AlB2-type HfB2 (space group P6/mmm), electrons; r²SCAN + spin-orbit coupling (remark: The undoped crystal's own electrons and holes change the coefficient by 10 μV/K or more up to 10²¹ per cm³ at 300 K, up to 10²¹ at 600 K and up to 10²¹ at 900 K, and the second set's often at heavier doping and lower temperature too. Those values hang on the overlap, and on giving electrons and holes the same relaxation time. r2SCAN can close a real gap. HSE06 gives these bands no gap); thermopower S with 1e+18 carriers/cm³ at 300 K: -11 μV/K; thermopower S with 1e+19 carriers/cm³ at 300 K: -11 μV/K; thermopower S with 1e+20 carriers/cm³ at 300 K: -11 μV/K; thermopower S with 1e+21 carriers/cm³ at 300 K: -9 μV/K
RhNbO₄ (space group P2/c, no. 13); r²SCAN; single-axis rms displacement u_rms (Rh, 298 K): 0.054 Å; single-axis rms displacement u_rms (Nb, 298 K): 0.063 Å; single-axis rms displacement u_rms (O, 298 K): 0.072 Å
Ag₃NbTe₂S₂ (space group Cmm2, no. 35); r²SCAN+rVV10; highest lattice vibrational frequency: 400 1/cm; frequency of the uppermost LO branch as q → 0: 399 1/cm; average phonon frequency: 154 1/cm; first-moment Debye temperature: 296 K; largest gap in the vibrational density of states (VDOS): 117 1/cm; vibrational energy at 0 K: 28.7 meV/atom
SrAu₂GeSe₄ (space group I222, no. 23); r²SCAN+rVV10 and r²SCAN; elastic stiffness constant C44: 5.5 GPa; elastic stiffness constant C55: 14.0 GPa; elastic stiffness constant C66: 8.3 GPa
Co₃Al₃Si (space group R3̄m, no. 166); r²SCAN (remark: without LO-TO splitting); highest Γ-point phonon frequency: 446 1/cm
MgAl₂SiN₄ (space group I4̄2m, no. 121); r²SCAN; root-mean-square displacement of magnesium along the c axis at 298 K: 0.070 Å; square root of the mean-square displacement (MSD) of Mg along an axis normal to c at 298 K: 0.062 Å; root-mean-square displacement of aluminum along the c axis at 298 K: 0.058 Å; square root of the mean-square displacement (MSD) of Al along an axis normal to c at 298 K: 0.055 Å; root-mean-square displacement of silicon along the c axis at 298 K: 0.052 Å; square root of the mean-square displacement (MSD) of Si along an axis normal to c at 298 K: 0.051 Å
Cd2SeS (space group P-4m2); r²SCAN + spin-orbit coupling; relaxation-time-normalized electrical conductivity of the undoped crystal at 900 K: 0.0036 ×10¹⁸ per Ω m s
CaAu₂GeSe₄ (space group I222, no. 23); r²SCAN + spin-orbit coupling (remark: The undoped crystal's own electrons and holes change the coefficient by 10 μV/K or more up to 10¹⁸ per cm³ at 900 K, and the second set's often at heavier doping and lower temperature too. Those values hang on the gap, and on giving electrons and holes the same relaxation time. r2SCAN usually makes a gap too narrow. HSE06 gives these bands a gap of 1.52 eV); undoped thermopower at 600 K with ∇T along a: -655 μV/K; undoped thermopower at 900 K with ∇T along a: -436 μV/K; intrinsic Seebeck coefficient along the b axis at 600 K: -82 μV/K; intrinsic Seebeck coefficient along the b axis at 900 K: -40 μV/K; intrinsic Scc(600 K): 118 μV/K; intrinsic Scc(900 K): 108 μV/K
Ba₂AuSe (space group Pmmn, no. 59), at 300 K; r²SCAN+rVV10; frequency below which phonons contribute 50% of κL in 100 nm grains: 43 1/cm; frequency below which phonons contribute 90% of κL in 100 nm grains: 72 1/cm
CsTmZnSe₃ (space group Cmcm, no. 63); r²SCAN+rVV10; single-axis rms displacement u_rms (Cs, 0 K): 0.049 Å; single-axis rms displacement u_rms (Tm, 0 K): 0.036 Å; single-axis rms displacement u_rms (Zn, 0 K): 0.048 Å; single-axis rms displacement u_rms (Se, 0 K): 0.043 Å
Ho(TeO₃)Cl (space group Pnma, no. 62); r²SCAN (remark: 4f levels left out); calculated smallest direct gap: 4.48 eV; bandgap calculated with spin–orbit coupling (SOC): 4.37 eV; calculated direct band gap with SOC: 4.45 eV
BaSnSeS (space group P63mc); r²SCAN+rVV10 and r²SCAN; frequency of the strongest IR mode: 283 1/cm; IIR of the strongest band: 494 km/mol; total IR intensity: 1349 km/mol; ωLO,max: 330 1/cm
MgSnSb₂ (space group I4̄2d, no. 122); r²SCAN + spin-orbit coupling (remark: The undoped crystal's own electrons and holes change the coefficient by 10 μV/K or more up to 10¹⁹ per cm³ at 900 K, and the second set's often at heavier doping and lower temperature too. Those values hang on the gap, and on giving electrons and holes the same relaxation time. r2SCAN usually makes a gap too narrow. HSE06 gives these bands a gap of 0.85 eV); intrinsic σ/τ along the a axis at 600 K: 0.0060 ×10¹⁸ per Ω m s; intrinsic σ/τ along the a axis at 900 K: 0.11 ×10¹⁸ per Ω m s; intrinsic c-axis conductivity normalised by the relaxation time τ at 600 K: 0.0058 ×10¹⁸ per Ω m s; intrinsic c-axis conductivity normalised by the relaxation time τ at 900 K: 0.10 ×10¹⁸ per Ω m s
NiV₂Te₂O₁₀ (space group P1̄, no. 2); r²SCAN+U; formation enthalpy: -1.74 eV/atom
BaAgTeF (space group P4/nmm); r²SCAN+rVV10; mean onsite force constant of the silver atoms: 33 N/m; mean onsite force constant of the barium atoms: 87 N/m; mean onsite force constant of the tellurium atoms: 86 N/m; mean onsite force constant of the fluorine atoms: 54 N/m
LiSr2SiO4F (space group P21/m); r²SCAN; vibrational Helmholtz energy A_vib at 50 K: 67 meV/atom; vibrational Helmholtz energy A_vib at 100 K: 65 meV/atom; vibrational Helmholtz energy A_vib at 200 K: 54 meV/atom; vibrational Helmholtz energy A_vib at 298 K: 35 meV/atom; vibrational Helmholtz energy A_vib at 600 K: -58 meV/atom; vibrational Helmholtz energy A_vib at 1000 K: -237 meV/atom
TiNb5Ir2 (space group P-4m2); r²SCAN; energy below which phonons contribute half of the electrical resistivity at 77 K: 18 meV
SnTa₃S₆ (space group P6₃/mcm, no. 193), valence-band holes; r²SCAN + spin-orbit coupling (remark: The undoped crystal's own electrons and holes change the coefficient by 10 μV/K or more up to 10²¹ per cm³ at 300 K, up to 10²¹ at 600 K and up to 10²¹ at 900 K, and the second set's often at heavier doping and lower temperature too. Those values hang on the overlap, and on giving electrons and holes the same relaxation time. r2SCAN can close a real gap. HSE06 gives these bands no gap); thermopower S with 1e+18 carriers/cm³ at 900 K: 32 μV/K; thermopower S with 1e+19 carriers/cm³ at 900 K: 32 μV/K; thermopower S with 1e+20 carriers/cm³ at 900 K: 31 μV/K; thermopower S with 1e+21 carriers/cm³ at 900 K: 25 μV/K
Ta2Si (space group I4/mcm), at 300 K; r²SCAN; phonon frequency below which 50% of the heat is carried: 106 1/cm; phonon frequency below which 90% of the heat is carried: 145 1/cm
HoAgPb (space group P6₃mc, no. 186), negative charge carriers (e⁻); r²SCAN + spin-orbit coupling (remark: The undoped crystal's own electrons and holes change the coefficient by 10 μV/K or more up to 10²¹ per cm³ at 300 K, up to 10²¹ at 600 K and up to 10²¹ at 900 K, and the second set's often at heavier doping and lower temperature too. Those values hang on the overlap, and on giving electrons and holes the same relaxation time. r2SCAN can close a real gap); thermopower S with 1e+18 carriers/cm³ at 300 K: -15 μV/K; thermopower S with 1e+19 carriers/cm³ at 300 K: -15 μV/K; thermopower S with 1e+20 carriers/cm³ at 300 K: -15 μV/K; thermopower S with 1e+21 carriers/cm³ at 300 K: -15 μV/K
SrZrN₂ (space group R3̄m, no. 166); r²SCAN; 1D RMS atomic displacement (N, 0 K): 5.7 pm; 1D RMS atomic displacement (N, 300 K): 7.5 pm; 1D RMS atomic displacement (Sr, 0 K): 3.7 pm; 1D RMS atomic displacement (Sr, 300 K): 7.1 pm; 1D RMS atomic displacement (Zr, 0 K): 3.7 pm; 1D RMS atomic displacement (Zr, 300 K): 7.6 pm
ilmenite-type TiSnO₃, negative charge carriers (e⁻); HSE06 + spin-orbit coupling; thermopower S with 1e+18 carriers/cm³ at 300 K: -742 μV/K; thermopower S with 1e+19 carriers/cm³ at 300 K: -543 μV/K; thermopower S with 1e+20 carriers/cm³ at 300 K: -345 μV/K; thermopower S with 1e+21 carriers/cm³ at 300 K: -145 μV/K
Ca6Te5 (space group C2/m), at 600 K; r²SCAN+rVV10; lattice heat conductivity: 2.2 W/(m·K); isotopically pure lattice thermal conductivity: 2.2 W/(m·K); lattice thermal conductivity of a polycrystal with 100 nm grains: 1.6 W/(m·K); phonon thermal diffusivity Dph: 1.8 mm²/s; CV: 1.22 MJ/(m³ K); heat-capacity-weighted anharmonic linewidth-to-frequency ratio in percent: 3.8
Sr₃CuPtO₆ (space group C2/c, no. 15); r²SCAN and HSE06; static dielectric constant: 11.2